Computed values

the gas-phase reaction CH2CCHCHCHCCH → CHCCHCCHCCH + H2 was studied in transition-state theory on ωB97M(2)//PBE0-D3(BJ) with Lindemann falloff (remark: the same calculation in ωB97M-V missed its lab check on main-group rates), where its base-10 logarithm of the reaction rate constant in s⁻¹ at 300 °C in N2 at 100 Pa equals -20.2.

Within r2SCAN on r2SCAN+rVV10 geometries, a Ta atom (in C8H24N4Ta; bonded to 4 N, and to 2 O of the surface) of the adsorbed product of the step O-H* + Ta(NMe2)5 → O-Ta(NMe2)4* + HNMe2 on hydroxylated monoclinic HfO2(-111), with 2.3 terminal OH, 2.3 bridging OH and 2.3 H2O per nm² (coverage 0.76 per nm²) (remark: the product may have lower forms) is found to have a Bader charge on Ta in the ground state of 2.73 e, an atoms-in-molecules (AIM) charge on Ta with the core vacancy present and its charge counted of 2.47 e and a Bader electrons gained by the adsorbate upon core-hole creation (overestimates the charge transfer) of 0.42.

the F-43m phase of AlAs with Ge-for-Al substitution at 6.25% of the Al positions (doping level 1.4×10²¹ cm⁻³) (neutral dopants in a periodic supercell, undoped r2SCAN lattice parameters) was studied in DFT (r2SCAN) (remark: not checked against measurements), where its average linear lattice strain if the cell were allowed to relax equals 0.232 %, its (Δa/a)/N_dopant equals 1.70 Å3 and its calculated change in Eg due only to the lattice strain from the dopants equals 0.011 eV.

the Si_Ga substitutional defect near the Si3N4/Al0.25Ga0.75N interface, polar-face model (Al0.25Ga0.75N side of interface 1 (metal face (0001), against Si3N4), 5.8 Å deep, coordinated by 4 N) was studied in hybrid DFT (HSE06) (remark: one site in one model; shallow levels aren't counted), where its q (E_VBM ≤ EF ≤ E_CBM, Al0.25Ga0.75N) equals 1 e.